crystal  symmetry  case  method  remark  result
BiLuBa2O6  R-3  Sn-for-Bi substitution, 1 of 4 replaced  GGA-PBEsol  -  calculated energy separation between the highest filled and lowest empty states 0.000 eV
Cd2Mg2S3Se  Cmmm  neutral Cd on the Mg site, supercell size: 32 atoms  LDA  -  calculated energy separation between the highest filled and lowest empty states 0.000 eV
Ca6SeTe5  C2/m  Bi-for-Te substitution (site 1 of 3), 1 of 20 replaced  SOGGA11-X  -  calculated energy separation between the highest filled and lowest empty states 2.178 eV; total magnetization of the cell 1 μ_B; maximum atom-resolved spin moment 0.354 μ_B
SnIn4O8  C2/m  neutral vacancy on the In sublattice (4-fold site), supercell size: 26 atoms  revPBE0  -  calculated energy separation between the highest filled and lowest empty states 2.717 eV; total magnetization of the cell 3 μ_B; maximum atom-resolved spin moment 0.768 μ_B
AlIn5As5Sb  P3m1  neutral vacancy on the As sublattice (site 5 of 5), supercell size: 36 atoms  OFR2  -  calculated energy separation between the highest filled and lowest empty states 0.000 eV
stannite HgCu2GeS4  I-42m  -  WC  -  calculated energy separation between the highest filled and lowest empty states 0.000 eV
In5As3S3  Pm  neutral vacancy on the In sublattice (next to 3 As and 1 S), supercell size: 33 atoms  LDA  doubtful: the moment doesn't fit the electron count, so bands are partly filled on this k-mesh  calculated energy separation between the highest filled and lowest empty states 0.000 eV
AlCr  Fd-3m  Mn-for-Cr substitution, 1 of 16 replaced  mBEEF  doubtful: the moment doesn't fit the electron count, so bands are partly filled on this k-mesh  calculated energy separation between the highest filled and lowest empty states 0.000 eV
wurtz-stannite HgCu2SiS4  -  C-for-S substitution (site 3 of 3), x_C = 12.5%  r²SCAN  -  calculated energy separation between the highest filled and lowest empty states 0.230 eV
AlCoLa2O6  R-3  Zn-for-Co substitution, 1 of 4 replaced  r²SCAN+rVV10  -  calculated energy separation between the highest filled and lowest empty states 0.000 eV
MnK2Cl4Br2  I4/mmm  Re-for-Mn substitution, 1 of 4 replaced  HSE  -  calculated energy separation between the highest filled and lowest empty states 1.063 eV; total magnetization of the cell 12 μ_B; maximum atom-resolved spin moment 3.326 μ_B
SrGe2I6  -  neutral Ge-on-I antisite (next to 1 Ge and 2 Sr) in a sheet, 27-atom cell  HSE12s  -  calculated energy separation between the highest filled and lowest empty states 1.357 eV; total magnetization of the cell 3 μ_B; maximum atom-resolved spin moment 0.883 μ_B